## Be4Si2O7(OH)2 [Imm2]
DD-r2SCANH results
calculated band gap: 9.5 eV

## monoclinic AsGe4PS4 [C2/m]
HSE06 results
calculated least direct gap: 1.08 eV

## Li15Al2Si3 [R3m]
PBE results
formation energy: -0.2 eV/atom

## Tl2HgSnS4 [I-42m]
r2SCAN+rVV10 results
volume: 25 Å³/atom

## CsAuTe [P63/mmc]
r2SCAN+rVV10 results
calculated band gap: 0.0 eV

## trigonal BaFe2O4 [P31m], transition: Néel
r2SCAN+U fit to orders results
Curie-Weiss temperature by the fit to orders: -1348 K

## tetragonal SnSr2Te3 [I4/mmm]
r2SCAN+rVV10 results
volume: 35 Å³/atom

## tetragonal KNbO6PbTc [P4/nmm]
r2SCAN+rVV10 results
largest atomic moment: 1.55 μB
magnetisation: 0.00 T
lead of parallel spins over the best other order: -133 meV per magnetic atom

## alpha-AgO3V
HSE06 results
calculated least direct gap: 3.18 eV

## Sr3Cu2Fe2O5Se2 [I4/mmm]
r2SCAN results
density: 5.82 g/cm³
energy above competing phases: -18 meV/atom
cohesive energy: 4.91 eV/atom

## trigonal AtEu2F3 [P-3m1]
r2SCAN+rVV10 results
volume: 20 Å³/atom

## NaBeH3 [Pm-3m]
HSE06 results
calculated least direct gap: 4.98 eV

## VRh3Ge4 [Pm]
r2SCAN results
largest atomic moment: 1.94 μB
magnetisation: 0.00 T
size of the spin polarisation at Fermi level: 0.0 %
lead of parallel spins over the best other order: -75 meV per magnetic atom

## tetragonal K5Te3 [I4/m]
r2SCAN+rVV10 results
net magnetic moment: 0.0 μB/atom

## cubic Br6K4V [Im-3m]
r2SCAN+U+rVV10 results
volume: 35 Å³/atom

## rhombohedral F6GaMo [R-3]
r2SCAN+U results
formation energy: -2.9 eV/atom